DFT results

## pristine Cu(111) against a methylated amorphous SiO2 model of SiOCH bearing 2.8 Si-CH3 and 1.4 OH groups per nm², initial uptake of RuO4 after the inhibitor 1,3-dimethylimidazol-2-ylidene (100 Pa; a layer with a one-molecule gap in each cell wherever it stays), precursor at 10 Pa
transition-state theory on r2SCAN+rVV10 (no better than guessing on published processes) results
remark: this method missed its lab check on sticking probabilities; first steps on ideal surfaces, not a film's selectivity; one patch of a glass that a learned potential made; the slab may have a lower form; this approach missed its lab check on selectivity; uptake on Cu(111) may be too high; uptake on SiOCH may be too low
log10 of the Cu(111)/SiOCH uptake rate ratio at 150 °C: 13.2
log10 of the Cu(111)/SiOCH uptake rate ratio at 250 °C: 11.5
log10 of the Cu(111)/SiOCH uptake rate ratio at 350 °C: 10.2